Simulation summary

tetragonal V3S2 (I4/mmm), isolated sheet, 2 layers thick; r2SCAN+D3(BJ); WF 4.36 eV
rhombohedral Sc3O(10-10) surface (R-3c), 4.8-Å-thick slab; HSE06 hybrid DFT; WF 2.97 eV
Au6Sn2Bi (C2/c), (001) surface, 3.5 Å film; DFT (PBEsol) (remark: doubtful); WF 4.56 eV
orthorhombic AgPS(100) surface (Pnma), 5.9-Å-thick slab; DFT (PBEsol); WF 4.73 eV
tetragonal La2Rh2Au(100) surface (P4/mbm), 11.1-Å-thick slab; N12; WF 2.52 eV
BaLaPd2Ga2, (11-20) film, about 9 Å thick, with Pb for the outermost Ga; GAM; WF 3.43 eV
Mg6Pt5Ag (P2/m), (001) surface, 6.8 Å film; HISS; WF 4.35 eV
orthorhombic Sc2ZrN3(001) surface (Immm), 4.8-Å-thick slab; r2SCAN meta-GGA; WF 2.25 eV
Ta2Te2Se (C2/m), sheet, 2 layers; rVV10; WF 4.87 eV
orthorhombic ScZr2Co(110) surface (Pnma), 7.6-Å-thick slab; r2SCAN meta-GGA; WF 3.80 eV
Cu2InSn (Pmmn), (100) surface, 4.1 Å film; DFT (PBEsol); WF 4.44 eV
trigonal RbMoTeO6(11-20) surface (P312), 8.0-Å-thick slab; DFT (PBEsol); WF 7.08 eV
half-Heusler MgPdSb(110) surface, 11.1-Å-thick slab; HSE06 hybrid DFT; WF 4.40 eV
tetragonal HfFeGe(100) surface (I4/mmm), 7.5-Å-thick slab; DFT (PBEsol); WF 4.47 eV
HfZr3Pd2 (P4mm), (110) surface, 7.0 Å film; DFT (PBEsol); WF 3.85 eV
MoIrAl, (001) film, about 11 Å thick ({10-10} on the underlying hexagonal axes), with Cu for the outermost Al; HSE06 hybrid DFT; WF 5.33 eV